LAK on r²SCAN geometries run on InGaZnO4 in the amorphous phase, Zn atom (bonded to 4 O; 2.90 Å from the defect) at interstitial H (charge +1; as a hydroxyl; nearest metals Ga at 2.6 Å, In at 2.6 Å, Zn at 2.6 Å, Zn at 2.9 Å and Ga at 3.2 Å) (remark: such values missed their lab check; a learned potential made the glass; includes a lasting rearrangement of the glass) finished: ⁶⁷Zn quadrupolar coupling constant C_Q = 25.9 MHz